Calculated properties

With r2SCAN+U, we obtain for Na3LiCoTeO6 (C2, No. 5) a m_h* along b of 6.0 m_0 and a m_h* along a of 9.6 m_0.
With DFT-r2SCAN, we obtain for Ag2Au4In3 (C2/m, No. 12) a N(E_F) with SOC of 0.27 per eV per atom.